First-principles data

perovskite CaCrO3 by HSE06 → formation energy -2.43 eV atom⁻¹
Y2Rh2Ga in Immm by r2SCAN → formation energy -0.92 eV atom⁻¹
Sc2SnTe4 (scandium tin telluride) in R-3m by r2SCAN → formation energy -1.04 eV atom⁻¹
CeAgZnAs2 (cerium silver zinc arsenide) in P3m1 by r²SCAN+rVV10 → formation energy -0.76 eV atom⁻¹
RbIn in R-3m by r2SCAN → formation energy -0.19 eV atom⁻¹
PbCu16Cd7Si8S32 in Cm by HSE06 → formation energy -0.65 eV atom⁻¹
Ca2Pt2Ge in C2/c by r2SCAN → formation energy -1.03 eV atom⁻¹
PrHI2 in R3m by r2SCAN → formation energy -1.44 eV atom⁻¹
La2SiAs in Cmcm by r2SCAN → formation energy -1.29 eV atom⁻¹
intermetallic CeAu2Al2 in P4/nmm by r2SCAN → formation energy -0.79 eV atom⁻¹
K4MnF6 (potassium manganese fluoride) in R-3c by r²SCAN+U → formation energy -2.98 eV atom⁻¹
intermetallic Sc2RuAl3 in P63/mmc by PBEsol → formation energy -0.63 eV atom⁻¹
intermetallic GdMgCu4 in F-43m by r2SCAN → formation energy -0.20 eV atom⁻¹
SrAu3 in Pnma by r²SCAN+rVV10 → formation energy -0.57 eV atom⁻¹
thallium bismuth sulfide in R-3m by HSEsol → formation energy -0.42 eV atom⁻¹
HfAs2 in P4/nmm by r2SCAN → formation energy -0.82 eV atom⁻¹
GdCuO2 (gadolinium copper oxide) in R-3m by r²SCAN+U → formation energy -2.58 eV atom⁻¹
CrGe2O6 in P42/mnm by r²SCAN+U → formation energy -1.94 eV atom⁻¹
intermetallic HfRhGa in Pnma by r2SCAN → formation energy -0.84 eV atom⁻¹
Ti3CSe in Cmcm by PBEsol → formation energy -1.00 eV atom⁻¹
intermetallic YRu in Pm-3m, NSP calculation by r2SCAN → formation energy -0.29 eV atom⁻¹
intermetallic Ta2Ni3Rh3 in Amm2 by r2SCAN → formation energy -0.48 eV atom⁻¹
CuMg14AlO16 (copper magnesium aluminum oxide) in Pmmm by r²SCANh → formation energy -2.86 eV atom⁻¹
CaY2Te3 (calcium yttrium telluride) in P-3m1 by r²SCAN+rVV10 → formation energy -1.68 eV atom⁻¹
cobalt antimony sulfide in P213 by r²SCAN+rVV10 → formation energy -0.39 eV atom⁻¹
Zr3Al3C5 (zirconium aluminum carbide) in P63/mmc by LDA → formation energy -0.62 eV atom⁻¹
MnBe8Si7As12P4 in P1 by r2SCAN → formation energy -0.29 eV atom⁻¹
intermetallic Co3Ga in P63/mmc by r2SCAN → formation energy -0.01 eV atom⁻¹
La4OsSi5O18 in P1, no spin by r2SCAN → formation energy -3.04 eV atom⁻¹
Cd2ZnSe3 (cadmium zinc selenide) in Imm2 by r2SCAN → formation energy -0.79 eV atom⁻¹
TlSmF4 in Pnma by r2SCAN → formation energy -3.62 eV atom⁻¹
As3O2S3 in I4/mmm by r²SCAN+rVV10 → formation energy -0.33 eV atom⁻¹